CH3C(CH2)OH/Mo(110) adsorption system by detailed balance with unit sticking on optB88-vdW//rev-vdW-DF2 (remark: the same calculation in rev-vdW-DF2 missed its lab check on binding energies) → log10 of the desorption rate constant in s⁻¹ at 200 °C -1.3, log10 of the desorption rate constant in s⁻¹ at 300 °C 2.1, log10 of the desorption rate constant in s⁻¹ at 400 °C 4.5